First-principles data

- BaPdZn2 (#166): DFT (r2SCAN) absorption of a small sphere in water (400 to 700 nm) 31 μm²/μm³, absorption of a small sphere in water (700 to 1350 nm) 5.7 μm²/μm³
- SrLa2Ni (R3m): DFT (r2SCAN) absorption of a small sphere in water (400 to 700 nm) 26 μm²/μm³, absorption of a small sphere in water (700 to 1350 nm) 6.6 μm²/μm³
- Pt7Ag3 (Amm2): DFT (r2SCAN) absorption of a small sphere in water (400 to 700 nm) 14 μm²/μm³, absorption of a small sphere in water (700 to 1350 nm) 2.6 μm²/μm³
- SrAgAu4 (F-43m): DFT (r2SCAN) absorption of a small sphere in water (400 to 700 nm) 25 μm²/μm³, absorption of a small sphere in water (700 to 1350 nm) 4.1 μm²/μm³
- WMo4 (#87): DFT (r2SCAN) absorption of a small sphere in water (400 to 700 nm) 9.0 μm²/μm³, absorption of a small sphere in water (700 to 1350 nm) 4.8 μm²/μm³
- La2PdZn4Ga3 (P-4m2): DFT (r2SCAN) absorption of a small sphere in water (400 to 700 nm) 17 μm²/μm³, absorption of a small sphere in water (700 to 1350 nm) 4.9 μm²/μm³
- Eu2O2(CN2) (#164): DFT (r2SCAN) absorption of a small sphere in water (400 to 700 nm) 2.6 μm²/μm³, absorption of a small sphere in water (700 to 1350 nm) 3.1 μm²/μm³
- Y2Ru5AlSi2 (P4/mbm): DFT (r2SCAN) absorption of a small sphere in water (400 to 700 nm) 12 μm²/μm³, absorption of a small sphere in water (700 to 1350 nm) 7.8 μm²/μm³
- CaRuAsF (P4/nmm): DFT (r2SCAN) absorption of a small sphere in water (400 to 700 nm) 15 μm²/μm³, absorption of a small sphere in water (700 to 1350 nm) 3.9 μm²/μm³
- Fe2CoGe (P4/mmm): DFT (r2SCAN) absorption of a small sphere in water (400 to 700 nm) 20 μm²/μm³, absorption of a small sphere in water (700 to 1350 nm) 5.0 μm²/μm³
- ScRu3Ga2 (#164): DFT (r2SCAN) absorption of a small sphere in water (400 to 700 nm) 13 μm²/μm³, absorption of a small sphere in water (700 to 1350 nm) 7.9 μm²/μm³
- CaHgSi (#63): DFT (r2SCAN) absorption of a small sphere in water (400 to 700 nm) 17 μm²/μm³, absorption of a small sphere in water (700 to 1350 nm) 8.7 μm²/μm³
- Ti6BeSb2 (#189): DFT (r2SCAN) absorption of a small sphere in water (400 to 700 nm) 14 μm²/μm³, absorption of a small sphere in water (700 to 1350 nm) 4.6 μm²/μm³
- CsCuPaS4 (#11): r²SCAN+rVV10 absorption of a small sphere in water (400 to 700 nm) 18 μm²/μm³, absorption of a small sphere in water (700 to 1350 nm) 5.1 μm²/μm³
- NdGa2Al2 (#139): DFT (r2SCAN) absorption of a small sphere in water (400 to 700 nm) 12 μm²/μm³, absorption of a small sphere in water (700 to 1350 nm) 4.0 μm²/μm³
- Ta4GaC2As (#187): DFT (r2SCAN) absorption of a small sphere in water (400 to 700 nm) 12 μm²/μm³, absorption of a small sphere in water (700 to 1350 nm) 5.7 μm²/μm³